{"compound": "Cd₂STe", "space_group": "P3m1, #156", "system": "+1% [112̄0] uniaxial strain, lateral dimensions fixed", "method": "AM05", "remark": "doubtful: so small a gap may close between the k-points", "calculated band gap [eV]": 0.04}
{"compound": "ZrPtS4", "space_group": "P2/m", "system": "+0.75% biaxial strain in the (100) plane", "method": "rev-vdW-DF2", "volume [Å³ per atom]": 20.5}